DFT results

PBEsol ΔSCF on HSE06 geometries gives a Si atom (bonded to 1 H at 1.48 Å and 3 Si at 2.32 to 2.33 Å; bonded to the added H; 2.1 Å into the Si from the interface) at a Si vacancy with added 2 H (charge -1; spin moment 1 μB; 3.4 Å into the Si from the interface) in a stack of SiO2-covered Si(001) (model #3) (remark: atoms' shifts narrowly missed their lab check; one small model of the interface; the frozen core made Si's shifts 12% too large in test molecules) a contribution of initial-state effects to the silicon 2p XPS shift compared with the same atom without the defect of -0.55 eV and a final-state (screening) contribution to the Si 2p binding energy shift relative to the same atom in the defect-free structure of 0.19 eV.
PBEsol ΔSCF on HSE06 geometries gives a Si atom (bonded to 3 Si at 2.32 to 2.36 Å and 1 Ge at 2.39 Å; 3.8 Å from the defect's centre; 7.8 Å into the Si0.75Ge0.25 from the interface) at a Ge vacancy (charge -1; spin moment 1 μB; 7.7 Å into the Si0.75Ge0.25 from the interface) in a stack of SiO2 on Si0.75Ge0.25(001) strained to Si (remark: atoms' shifts narrowly missed their lab check; one small model of the interface; the alloy is an ordered stand-in; the frozen core made Si's shifts 12% too large in test molecules) a contribution of initial-state effects to the silicon 2p XPS shift compared with the same atom without the defect of -0.46 eV and a final-state (screening) contribution to the Si 2p binding energy shift relative to the same atom in the defect-free structure of -0.03 eV.